Simulation summary

formula & symmetry & theory & carbon adsorption energy predicted by a machine-learning interatomic potential on a structure optimised by the potential rather than by DFT [eV] & CH$_3$ adsorption energy E$_{ads}$ by machine-learned force field (MLFF-optimised geometry, not re-optimised with DFT) [eV] & machine-learning force field (MLFF) ΔE$_{ads}$(C) − ΔE$_{ads}$(CH$_3$) after MLFF relaxation with no DFT refinement [eV] \\
\hline
(110) AgMg$_2$Pd surface & Fm-3m & learned potential, on a structure that it relaxed and DFT didn't & 3.70 & 0.84 & 2.86 \\